| crystal | symmetry | case | method | remark | result |
|---|---|---|---|---|---|
| CsInBr₃ | P1̄ | S_Br defect (site 1 of 3), 1 in 18 | r2SCAN | - | net spin moment of the cell 1 μB; largest spin moment on one atom 0.290 μB |
| NbMoPt₂Al₄ | Pmm2 | Va_Pt⁰ defect (next to 6 Al, 2 Mo, 2 Nb and 2 Pt), 32-atom cell | r²SCAN+SOC | - | density of states within about 0.4 eV of the Fermi level 0.510 states/eV per atom |
| CrOF₃ | P4₁ | vanadium-on-Cr substitution, 1 in 8 | HSE06 | - | computed widest gap near the Fermi level 4.113 eV; computed gap between filled and empty levels 4.113 eV; net spin moment of the cell 7 μB; largest spin moment on one atom 0.940 μB |
| NiO₂ | P6₃mc | two-dimensional crystal, 4 layers | HSE06+D3 | - | electron affinity 6.84 eV |
| HfSnS4 | P21/m | sheet, 2 layers | HSE06+D3 | - | electron affinity 5.01 eV |
| La₂AuZnSi₂ | P6̄m2 | (112̄0) face, 8.5 Å film | r²SCAN+SOC | - | work function 3.56 eV |
| LuHOSe | P2₁/m | - | HSE06 | - | energy of formation -2.09 eV/atom |
| Sr₂ZrTiO₆ | I4/m | (100) face, 5.6 Å film | HSE06 | - | ionization energy 6.42 eV |
| Mg₃CdPdPtCu₆ | R3m | - | PET-OMat-S (machine-learned potential) | - | bulk modulus 105 GPa |
| Ti₅Re₃ | Pmm2 | - | PBEsol | - | elastic Debye temperature 368.2 K |
| Cd₃HgZn₃Te₇ | R3m | Mg_Zn defect (site 1 of 3), 1 in 9 | PBEsol | - | substitution energy -0.93 eV |
| VGeO₄ | I4̄ | Va_Ge⁰ defect, 30-atom cell | r2SCAN | - | net spin moment of the cell 1 μB; largest spin moment on one atom 0.782 μB |
| Mg₂Sc₂Au₃Zn | P4̄m2 | Va_Au⁰ defect (site 3 of 3), 32-atom cell, from the pure elements | BEEF-vdW | doubtful: it includes the strain energy of another functional's geometry | defect formation energy 1.96 eV |
| HfSnO₄ | Pmmm | Bi_Hf defect (site 2 of 2), 1 in 4 | WC | doubtful: it includes the strain energy of another functional's geometry | substitution energy 8.50 eV |
| Nb3WCN3 | P3m1 | (11-20) surface, 5.9 Å film | r2SCAN | - | surface energy 3.25 J/m2 |
| ordered Hf₀.₅Zr₂.₅Ru₂ | P4/mmm | (110) face, 6.9 Å film | optB88-vdW | - | density of states within about 0.2 eV of the Fermi level 0.927 states/eV per atom |
| PbFCl-type EuOCl | P4/nmm | N substituting for O, 1 in 8 | r2SCAN | - | substitution energy 5.00 eV |
| InBi3Te4 | I4/mmm | (100) surface, 16.0 Å film | HSE03 | doubtful: it includes the strain energy of another functional's geometry | surface energy 0.17 J/m2 |
| Y₁₂Ni₆Sn | Im3̄ | Pt_Ni defect, 1 in 12 | PBEsol | - | substitution energy -1.51 eV |
| Ta₆MoC₇ | C2/m | Va_C⁰ defect (site 3 of 4), 42-atom cell | PBEsol | - | density of states within about 0.4 eV of the Fermi level 0.339 states/eV per atom |
| Rb₂PdCl₃I | Amm2 | (110) face, 8.2 Å film | PET-OMat-S (machine-learned potential) | - | surface energy 0.13 J/m2 |
| ordered Zr₀.₂₅Ti₀.₇₅Te₂ | - | Va_Ti⁰ defect in a sheet, 36-atom cell | r2SCAN | doubtful | work function 5.42 eV |
| HfSeTe | Pm | sheet, 2 layers | MS-B86bl | - | density of states within about 0.2 eV of the Fermi level 0.113 states/eV per atom |
| RbCeS₂ | R3̄m | - | EV93 | - | computed band gap 0.39 eV |